First-principles data

Calculations on Al₂MnWO₈(010) surface (space group Cmmm) (9.7-Å-thick slab) with HISS yield an ionization energy of 8.85 eV.
Calculations on In3Ga2ScN6 (space group Pmm2) with DFT-PBEsol yield an average volume per atom of 13.8 Å3/atom.
With DFT (LDA), we obtain for the (100) facet of In$_{5}$P$_{3}$Sb$_{2}$ (space group C2) (film thickness 9.7 Å) (remark: doubtful: it includes the strain energy of another functional's geometry) a surface energy γ of 0.83 J/m^2.
Calculations on Al$_{5}$GaAsP$_{5}$ (space group R3) with DFT-r2SCAN yield a volumetric mass density of 2.886 g/cm3, an average nearest-neighbor distance ⟨d$_{NN}$⟩ of 2.373 Å, a lattice parameter a of 6.723 Å, a c-axis lattice parameter of 19.16 Å, an average bond length from Ga to its 4 closest atoms of 2.377 Å and an average bond length from Al to its 4 closest atoms of 2.384 Å.
Calculations on GaAlNSb (space group Cc) with DFT-HSE06 yield a calculated widest DOS gap near the Fermi level E$_{F}$ of 1.150 eV and a calculated electronic gap between occupied and empty levels of 1.150 eV.
With DFT-HSE06, we obtain for the (11-20) facet of ZnAlPS (space group R3m) (film thickness 9.6 Å) an ionization energy of 6.34 eV.
Calculations on Zr$_{6}$IrBiSb (space group P-6) with DFT-HSE06 yield a mean density of states in a window of roughly ±0.4 eV centred on E$_{F}$ of 0.541 states/eV per atom.
With DFT-HSE06, we obtain for the (100) facet of Ni$_{2}$AgSn (space group Ama2) (film thickness 6.6 Å) (remark: doubtful: it includes the strain energy of another functional's geometry) a surface energy γ of 0.97 J/m^2.
With r2SCAN+D3(BJ)-ATM, we obtain for AgSbS (space group Pnma) a m$_{h}$* (harmonic average over directions) of 0.217 mₑ.
Calculations on a Sb atom occupying a Se lattice site (SbSe) (next to 3 Cd and 1 Mg) in MgCd$_{6}$ZnSe$_{8}$ (space group I-4m2) (substitution level 1/16) with DFT-PBEsol (remark: doubtful) yield a substitutional energy of 2.47 eV.
With PBEsol+SOC, we obtain for the (001) facet of RhCo$_{4}$ (space group I4/mmm) (film thickness 8.7 Å) a mean density of states in a window of roughly ±0.2 eV centred on E$_{F}$ of 1.297 states/eV per atom, a maximum local spin moment of 1.852 μB and a largest absolute orbital contribution to an atom's magnetic moment of 0.091 μB.
With HISS, we obtain for a Zn atom occupying an Au lattice site (ZnAu) (6-fold site) in LaAu$_{5}$ (space group P6/mmm) (10% Zn substitution) a mean density of states in a window of roughly ±0.4 eV centred on E$_{F}$ of 0.451 states/eV per atom.
Calculations on a Zn atom occupying an Al lattice site (Zn$_{Al}$) in Sc$_{2}$VAlO$_{6}$ (space group R3) (substitution level 1/4) with DFT-HSE06 (remark: doubtful: the cell isn't fully relaxed) yield a substitutional energy of 4.71 eV.
With MACE-MPA-0 (machine-learned potential), we obtain for a neutral H interstitial in MgIrZn2O6 (space group R3) (40-atom cell, from the pure elements) a formation enthalpy of -1.34 eV.
Calculations on a Bi atom occupying a Te lattice site (BiTe) (next to 2 Ge, 3 In and 1 Sn) in In$_{2}$SnGeTe$_{4}$ (space group P2/m) (6.25% Bi substitution) with DFT-HSE06 yield a mean density of states in a window of roughly ±0.4 eV centred on E$_{F}$ of 0.350 states/eV per atom.
Calculations on SrCu2In5 (space group C2/m) with DFT-PBEsol yield a mean density of states in a window of roughly ±0.2 eV centred on E$_{F}$ of 0.307 states/eV per atom.
With DFT-r2SCAN, we obtain for a W atom occupying a Ta lattice site (WTa) in Ta$_{3}$Mn (space group Pm-3n) (substitution level 1/24) a substitutional energy of -0.04 eV.
Calculations on a neutral Mg vacancy (next to 1 In and 11 Mg) in Mg8In (space group I4/mmm) (27-atom cell, Mg-rich) with DFT-r2SCAN yield a formation enthalpy of 0.92 eV.
With BEEF-vdW, we obtain for the (010) facet of Ba$_{3}$TcO$_{6}$ (space group C2/m) (film thickness 12.0 Å) a mean density of states in a window of roughly ±0.2 eV centred on E$_{F}$ of 0.835 states/eV per atom.
Calculations on a neutral Co vacancy (site 2 of 3) in Mn6Co5Pt (space group Immm) (24-atom cell, from the pure elements) with DFT-HSE06 (remark: doubtful: it includes the strain energy of another functional's geometry) yield a formation enthalpy of 0.97 eV.
Calculations on a neutral Sc-on-Al antisite in Sc2MoAl3 (space group R-3m) (24-atom cell) with DFT-PBEsol yield a mean density of states in a window of roughly ±0.4 eV centred on E$_{F}$ of 0.827 states/eV per atom.
Calculations on a Sr atom occupying an Y lattice site (SrY) (next to 1 Ni and 6 Pt) in Y$_{3}$Pt$_{2}$Ni (space group P2$_{1}$/m) (substitution level 1/12) with r2SCAN+SOC yield a mean density of states in a window of roughly ±0.4 eV centred on E$_{F}$ of 0.607 states/eV per atom.
With DFT-r2SCAN, we obtain for Y substituting for Sr (17-fold site) in Sr3Mg3In8 (space group Immm) (16.7% Y) a mean density of states in a window of roughly ±0.4 eV centred on E$_{F}$ of 0.344 states/eV per atom.
With DFT-PBEsol, we obtain for a Hf atom occupying an Y lattice site (HfY) (next to 6 S) in Y$_{3}$SeS$_{2}$ (space group P-3m1) (substitution level 1/12) a substitutional energy of 1.92 eV.
With r2SCAN+SOC, we obtain for the (101) facet of Ti$_{3}$Ru$_{2}$Cu (space group P4/mmm) (film thickness 8.7 Å) a surface energy γ of 2.69 J/m^2.
With DFT-PBEsol, we obtain for an Al atom occupying a Si lattice site (AlSi) in La$_{3}$Pd$_{2}$Si$_{2}$N$_{3}$ (space group I4/mmm) (substitution level 1/10) a mean density of states in a window of roughly ±0.4 eV centred on E$_{F}$ of 0.333 states/eV per atom.
Calculations on the (110) surface of La4YCu5 (space group P4/mmm) (5.0 Å film) with DFT-HSE06 yield a calculated E$_{g}$ of 0.00 eV.
Calculations on In3BiTe4 (space group I4/mmm) with PET-MAD-S 1.6 (machine-learned potential) yield an elastic constant C$_{44}$ of 9.35 GPa, a Voigt-Reuss-Hill Poisson ratio ν$_{VRH}$ of 0.325, an isotropic aggregate V$_{P}$ of 2.898 km/s, an isotropic aggregate V$_{S}$ of 1.476 km/s and a Θ$_{D}$ (elastic) of 155.6 K.
Calculations on MnPt$_{4}$Ni$_{5}$ (space group P4/m) with vdW-DF-cx (remark: doubtful: it includes the strain energy of another functional's geometry) yield an E$_{f}$ of -0.11 eV atom⁻¹.
Calculations on neutral antisite Ag on the Se sublattice (AgSe) in Pd$_{2}$AgSe$_{4}$ (space group Fd-3m) (56-atom cell, μ$_{i}$ = μ$_{i}$(pure element)) with MACE-MPA-0 (machine-learned potential) yield a formation enthalpy of 0.96 eV.
Calculations on a (001)-cut slab of La$_{8}$PdSn$_{2}$ (thickness t ≈ 13 Å (ordered-cell indices), Lu substitution at the outermost La sites) with rMS-RPBEl yield a mean density of states in a window of roughly ±0.2 eV centred on E$_{F}$ of 0.949 states/eV per atom.
With r2SCAN+D3(BJ), we obtain for neutral antisite B on the As sublattice (BAs) in AlB$_{2}$P$_{2}$As (space group Cmc2$_{1}$) (72-atom cell, μ$_{i}$ = μ$_{i}$(pure element)) (remark: doubtful: it includes the strain energy of another functional's geometry) a formation enthalpy of 2.31 eV.